Sc2BN3 in P-3m1 was studied in DFT (PBE), where its wavenumber of the lowest-lying optical phonon at the Brillouin zone centre (negative if imaginary) equals -519.2 cm⁻¹.